{"compound": "a-In–Ga–Zn–O with cation ratio In:Ga:Zn = 2:3:1", "system": "In atom (bonded to 7 O at 2.12 to 2.52 Å), defect-free, quenched sample 8", "method": "r²SCAN", "remark": "such values missed their lab check, which had only other elements; a learned potential made the glass", "quadrupole coupling C_Q of ¹¹⁵In [MHz]": 145, "field-gradient asymmetry η": 0.47}
{"compound": "amorphous In2O3 (a-In2O3)", "system": "In atom (bonded to 4 O at 2.04 to 2.10 Å), defect-free, quenched sample 5", "method": "r²SCAN", "remark": "such values missed their lab check, which had only other elements; a learned potential made the glass", "quadrupole coupling C_Q of ¹¹⁵In [MHz]": 253, "field-gradient asymmetry η": 0.57}
{"compound": "amorphous indium-gallium oxide (2:1 In:Ga)", "system": "In atom (bonded to 6 O; 2.82 Å from the defect) at interstitial H (charge -1; as a hydroxyl; nearest metals In at 2.8 Å, In at 2.8 Å, In at 3.0 Å, In at 3.0 Å and In at 3.2 Å)", "method": "r²SCAN", "remark": "such values missed their lab check, which had only other elements; a learned potential made the glass; metals trap two of the electrons, and in HSE06 such forms are almost never as stable as charge +1; includes a lasting rearrangement of the glass", "quadrupole coupling C_Q of ¹¹⁵In [MHz]": 167, "field-gradient asymmetry η": 0.13}
{"compound": "amorphous indium-gallium oxide (3:1 In:Ga)", "system": "In atom (bonded to 4 O and 1 H; to 5 O without the defect; 1.97 Å from the defect) at an O vacancy holding one H (charge +1; as H on metal; the missing O was bonded to 3 In and 1 Ga; nearest metals In at 2.1 Å, In at 2.1 Å, Ga at 2.4 Å, In at 2.6 Å and In at 3.6 Å)", "method": "LAK on r²SCAN geometries", "remark": "such values missed their lab check, which had only other elements; a learned potential made the glass", "quadrupole coupling C_Q of ¹¹⁵In [MHz]": -199}
{"compound": "amorphous In-Zn oxide (In:Zn = 1:2)", "system": "In atom (bonded to 4 O and 1 H; to 5 O without the defect; 2.03 Å from the defect) at an O vacancy holding two H (charge +2; as one H on metal and a hydroxyl; the missing O was bonded to 2 In and 1 Zn; nearest metals Zn at 1.9 Å, In at 2.0 Å, In at 2.0 Å, In at 3.2 Å and Zn at 3.9 Å)", "method": "LAK on r²SCAN geometries", "remark": "such values missed their lab check, which had only other elements; a learned potential made the glass", "quadrupole coupling C_Q of ¹¹⁵In [MHz]": -158}
{"compound": "amorphous indium-zinc oxide (2:1 In:Zn)", "system": "In atom (bonded to 6 O; 2.72 Å from the defect) at interstitial H (charge -1; as a hydroxyl; nearest metals Zn at 2.3 Å, Zn at 2.4 Å, Zn at 2.7 Å, In at 2.7 Å and In at 3.0 Å)", "method": "r²SCAN", "remark": "such values missed their lab check, which had only other elements; a learned potential made the glass; it may ionize in a larger cell; metals trap two of the electrons, and in HSE06 such forms are almost never as stable as charge +1", "quadrupole coupling C_Q of ¹¹⁵In [MHz]": 136, "field-gradient asymmetry η": 0.63}
{"compound": "a-In–Ga–Zn–O with cation ratio In:Ga:Zn = 3:1:1", "system": "In atom (bonded to 6 O at 2.03 to 2.33 Å), defect-free, quenched sample 8", "method": "HSE06 on r²SCAN geometries", "remark": "such values missed their lab check, which had only other elements; a learned potential made the glass", "quadrupole coupling C_Q of ¹¹⁵In [MHz]": 165}
{"compound": "amorphous In-Zn oxide (In:Zn = 1:1)", "system": "In atom (bonded to 5 O; 3.89 Å from the defect) at interstitial H (charge -1; as H on metal; nearest metals In at 1.8 Å, In at 2.7 Å, Zn at 2.9 Å, In at 2.9 Å and Zn at 3.5 Å)", "method": "LAK on r²SCAN geometries", "remark": "such values missed their lab check, which had only other elements; a learned potential made the glass; the structure isn't a minimum in HSE06; usually not the lowest form at this charge", "quadrupole coupling C_Q of ¹¹⁵In [MHz]": -188}
{"compound": "amorphous InGaZnO4 cooled from the melt at 3 K/ps", "system": "In atom (bonded to 5 O; to 6 O without the defect; 2.17 Å from the defect) at an O vacancy with one H 2.3 Å away (charge -1; as H on metal; the missing O was bonded to 2 In and 1 Ga; the metals nearest to the vacant site are Ga at 1.4 Å, In at 1.8 Å, In at 2.2 Å, Ga at 3.3 Å and Zn at 3.5 Å)", "method": "LAK on r²SCAN geometries", "remark": "such values missed their lab check, which had only other elements; a learned potential made the glass; metals trap two of the electrons, and in HSE06 such forms are almost never as stable as charge +1", "quadrupole coupling C_Q of ¹¹⁵In [MHz]": -266}
{"compound": "a-In–Ga–Zn–O with cation ratio In:Ga:Zn = 1:2:1", "system": "In atom (bonded to 4 O; to 5 O without the defect; 2.45 Å from the defect) at an O vacancy (charge 0; the missing O was bonded to 1 In, 1 Ga and 1 Zn; nearest metals Ga at 1.6 Å, Zn at 1.8 Å, In at 2.5 Å, Zn at 3.2 Å and Ga at 3.3 Å)", "method": "HSE06 on r²SCAN geometries", "remark": "such values missed their lab check, which had only other elements; a learned potential made the glass", "quadrupole coupling C_Q of ¹¹⁵In [MHz]": -238}
{"compound": "amorphous In-Ga-Zn oxide (In:Ga:Zn = 10:1:1)", "system": "In atom (bonded to 6 O; to 5 O without the defect; 3.83 Å from the defect) at an O vacancy (charge +2; the missing O was bonded to 2 In and 1 Ga; nearest metals Ga at 2.1 Å, In at 2.4 Å, In at 2.4 Å, Zn at 2.9 Å and In at 3.5 Å)", "method": "HSE06 on r²SCAN geometries", "remark": "such values missed their lab check, which had only other elements; a learned potential made the glass", "quadrupole coupling C_Q of ¹¹⁵In [MHz]": 314}
{"compound": "amorphous In-Zn oxide (In:Zn = 5:1)", "system": "In atom (bonded to 5 O; to 4 O without the defect; 2.68 Å from the defect) at interstitial H (charge -1; as a hydroxyl; nearest metals Zn at 2.3 Å, Zn at 2.6 Å, In at 2.7 Å, In at 2.7 Å and In at 3.0 Å)", "method": "LAK on r²SCAN geometries", "remark": "such values missed their lab check, which had only other elements; a learned potential made the glass; it may ionize in a larger cell; metals trap two of the electrons, and in HSE06 such forms are almost never as stable as charge +1; includes a lasting rearrangement of the glass", "quadrupole coupling C_Q of ¹¹⁵In [MHz]": 347}